First-principles data

substitutional P (for Ni) at the NiAl(110)‖BLG coincidence interface, 1 solute per 1.04 nm², 9:20 surface-cell coincidence, twist 30°, graphene strain 0.8% and -1.2% by rev-vdW-DF2 (remark: not checked against measurements; an idealized interface, with no sites tried inside the graphene) => E_seg,min (from a substitutional site in bulk NiAl, negative if bound) -1.72 eV